Formula	Space group	Case	Functional	Result
PdAgAu2	P4/mmm	-	DFT (r2SCAN)	net moment 0.0 μB/atom
tetragonal LiAlGe	P4/nmm	-	DFT (r2SCAN)	energy of formation -0.3 eV/atom
trigonal Ti2SnO6	P-31m	(11-22) slab	DFT (r2SCAN)	surface energy 1.2 J/m2
trigonal SnTa2O6	P-31m	-	DFT (r2SCAN)	bulk modulus 103 GPa
monoclinic barium pyrocarbonate	Cm	-	hybrid DFT (HSE06)	net moment 0.0 μB/atom
trigonal Ti3C2Se	P-3m1	-	r2SCAN with the coupling to phonons	Sommerfeld coefficient γ in r2SCAN 6.10 mJ/(mol K²)
orthorhombic Ba4Y3AgAl4O15	Cmc21	-	hybrid DFT (HSE06)	theoretical least direct gap 4.11 eV
tetragonal SmCuAsO	P4/nmm	-	r2SCAN+rVV10	shear modulus 42 GPa; Young's modulus 110 GPa